First-principles data

With rev-vdW-DF2, we obtain for IrCl(CO)₃* dissociation into IrCl(CO)₂* and CO* on Cl-precovered Ir(111) (6.8 Cl/nm²) (periodic surface cell of 1.03 square nanometres) (remark: the layer rearranges into a higher form than its reference, and a lower one may exist) a dTS(Ir-C), breaking bond of 2.97 Å, an abs(ν_imag) at the TS, rigid slab of 132 cm^-1, a transition-state net Bader charge of the adsorbate of -0.03 e and a ΔZPE‡ (forward) of -0.01 eV.